First-principles data

| compound | space group | case | theory | remark | result |
|---|---|---|---|---|---|
| amorphous InGaZnO4 of low density (4.75 g/cm³) | - | O atom (bonded to 1 Ga and 2 Zn; 3.59 Å from the defect) at interstitial H (charge +1; as a hydroxyl; nearest metals Zn at 2.4 Å, In at 2.5 Å, Zn at 2.8 Å, Zn at 2.9 Å and Ga at 3.2 Å) | HSE06 on r²SCAN geometries | such values missed their lab check; a learned potential made the glass; includes a lasting rearrangement of the glass | ¹⁷O quadrupole coupling C_Q (eQV_zz/h) 5.40 MHz |
| α-quartz silicon(IV) oxide | P3_221 | oxygen–silicon divacancy (V_O–V_Si), charge -2, atom: O with 1 Si at 1.54 Å, 1.8 Å from the defect | r²SCAN ΔSCF | such values missed their lab check | O 1s core-level binding energy shift from the defect-free crystal -5.47 eV; initial-state contribution to the O 1s core-level shift relative to the perfect crystal -4.85 eV; final-state relaxation contribution to the O 1s BE shift from the perfect-lattice value -0.62 eV |